Within HSEsol, MoCrAs4 (Cm) is found to have a theoretical energy gap of 0.0 eV.
Within r2SCAN+D3(BJ), arsenic at the sulfur position (site 3 of 3) in TaMo₃S₆Se₂ (P6̄m2, no. 187) (sublattice concentration 1/18) is found to have a lattice parameter a of 3.249 Å, a cell parameter along the c axis of 24.79 Å, an avg. dopant–NN distance (3 neighbors) of 2.536 Å and a relative change in volume per atom of -0.008 %.
The (311) facet of L12 TiPd₃ (film thickness 7.0 Å) was studied in LDA, where its density of electronic states g(E) within roughly 0.2 eV on either side of the Fermi level equals 0.600 states/eV per atom.
Within r2SCAN+D3(BJ), ordered AlAs₀.₁₂₅Sb₀.₈₇₅ (P3m1, no. 156) is found to have a theoretical largest gap near EF of 0.705 eV and a theoretical HOMO-LUMO gap of 0.705 eV.
The (101̄0) facet of Ca₃Pt₂In₃ (P6̄2m, no. 189) (film thickness 12.7 Å) was studied in r²SCAN, where its work function Φ equals 3.0 eV.
The (110) surface of MoFe2Pt3 (P4/mmm) (7.6 Å film) was studied in WC, where its density of electronic states g(E) within roughly 0.2 eV on either side of the Fermi level equals 0.987 states/eV per atom, its spin polarisation in the vicinity of the Fermi level equals -35.29 % and its largest single-site spin moment (m_max) equals 3.241 μB.
Within HSE06+D3, a sheet of SnTeS4 (C2/m) (3 layers) is found to have an electron affinity χ of 4.9 eV.
Lanthanum at the strontium position in double perovskite Sr₂CoNbO₆ (Fm3̄m, no. 225) (sublattice concentration 1/8) was studied in r²SCAN (remark: doubtful: the cells may be in different spin or electronic states, so their differences needn't come from the stated change), where its total spin moment per cell equals 15 μB.
KSnBr₃ (Cmcm, no. 63) was studied in GGA-PBEsol, where its ΔHf equals -1.3 eV per atom.
The (112̄0) facet of KCdSbCl₆ (P312, no. 149) (film thickness 3.4 Å) was studied in N12-SX, where its theoretical smallest valence-to-conduction band gap at the same k-point equals 3.307 eV.
Within GGA-PBEsol, the (010) facet of K₂AgVS₄ (Fddd, no. 70) (film thickness 16.1 Å) is found to have an electron affinity χ of 4.1 eV.
A neutral tellurium vacancy in ordered BaSe₀.₅Te₀.₅ (P4/mmm, no. 123) (vs. pure elements, 32 atoms/cell) was studied in r²SCAN, where its ΔEf equals 4.5 eV.
Within sX-LDA, a 2D sheet of Ca₂SCl₂ (R3̄m, no. 166) (1L) is found to have an electron affinity χ of 3.3 eV.
Cadmium at the germanium position in Ge₂N₂O (Cm, no. 8) (sublattice concentration 1/12) was studied in mBEEF, where its total spin moment per cell equals 2 μB and its largest single-site spin moment (m_max) equals 0.606 μB.
Within HSE06, the (100) facet of HgZn₂S₃ (Imm2, no. 44) (film thickness 3.9 Å) is found to have an E_vac − E_VBM of 6.6 eV.
TaMoSSe₃ (P3m1, no. 156) was studied in r2SCAN+D3(BJ), where its density of electronic states g(E) within roughly 0.4 eV on either side of the Fermi level equals 0.337 states/eV per atom.